When one He atom in normal-density amorphous SiO$_2$ generated by bond switching (at one cell's bottleneck, in a ring of 9 Si and 9 O atoms, centred 2.1 Å from the nearest atom of the undisturbed glass, closest contact He to O 2.32 Å) is calculated with PBE0-D3(BJ) on r2SCAN+rVV10 geometries (remark: the same calculation in r2SCAN+rVV10 missed its lab check on average over such films; the glass is a bond-switching model), the permeation energy barrier ΔE$_{perm}$ (top of the easiest pathway through the glass, with the free gas as zero) is 0.25 eV and the migration barrier from the lowest-energy site to the highest saddle point on the most favorable path through the glass is 0.31 eV. When one CO2 molecule in porous organosilica glass (SiCOH) with Me/Si = 2/3 (simulation cell: Si$_{27}$C$_{18}$O$_{45}$H$_{54}$) (at one cell's bottleneck, centred 2.68 Å from the nearest atom of the undisturbed glass, closest contact C to H 2.72 Å) is calculated with r2SCAN on r2SCAN+rVV10 geometries (remark: not checked against measurements; the glass is a bond-switching model; a lower path may be missing), the permeation energy barrier ΔE$_{perm}$ (top of the easiest pathway through the glass, with the free gas as zero) is -0.07 eV and the migration barrier from the lowest-energy site to the highest saddle point on the most favorable path through the glass is 0.17 eV.